Q: What does HSE give for Ba2MgH6 (P-3m1) (keeping the Sr2MgH6 lattice)?
A: The calculated smallest direct gap is 3.854 eV.

Task: estimate the PET-OMat-S (machine-learned potential) result for NaIrTe2 (P6_3/mmc) ((0001) biaxial strain, ε_∥ = +1.5%, ε_⊥ = 0).
Answer: energy relative to the unstrained cell 5.486 meV/atom and mean in-plane stress, positive in tension 2.154 GPa

Task: estimate the GLLB-SC result for ordered Ba0.5Sr0.5Te (P4/mmm) ([001] axis strained by +2%, remaining dimensions unchanged).
Answer: calculated smallest direct gap 3.401 eV

Q: What does r²SCAN give for ordered Sn0.5Ge0.5O2 (I4_1md)?
A: The density is 6.596 g/cm³, the mean distance to the nearest neighbour is 1.906 Å, the lattice constant a is 6.506 Å, the lattice constant c is 6.074 Å, the mean distance from Ge to its 6 nearest neighbours is 1.922 Å and the mean distance from Sn to its 6 nearest neighbours is 2.039 Å.

Task: estimate the SCAN result for GaBiO4 (Cmmm) (+6.75% [100]/[001] shear strain).
Answer: energy relative to the unstrained cell 11.04 meV/atom and shear stress 4.323 GPa

Q: What does GGA-PBEsol give for LaLuScAu3 (I4/mmm)?
A: The volume is 22 Å³/atom.

Task: estimate the r²SCAN result for SrCaRh4Sn4 (Cmmm) ([001] axis strained uniaxially by +3%) (remark: without LO-TO splitting).
Answer: highest zone-center phonon frequency 224 cm-1

Task: estimate the LMBJ result for InSbO3 (R3m).
Answer: hole mass (harmonic mean over directions) 2.442 m_e

Q: What does vdW-DF-cx give for CaZn3Ge (I4mm) (remark: doubtful: it includes the strain energy of another functional's geometry)?
A: The formation energy is -0.4 eV/atom.

Q: What does Stillinger-Weber (force field) give for Cd2Zn3STe4 (R3m)?
A: The shear modulus (Hill average) is 21.23 GPa, the Young's modulus (Hill average) is 56.10 GPa, the elastic constant C11 is 78.63 GPa, the elastic constant C12 is 38.04 GPa, the elastic constant C13 is 36.50 GPa and the elastic constant C33 is 91.99 GPa.

Task: estimate the HSE result for Ta2TiVSi4 (Pmm2).
Answer: calculated band gap 0.0 eV

Q: What does M06-SX give for AgPb2Br5 (C2/c)?
A: The calculated smallest direct gap is 3.472 eV.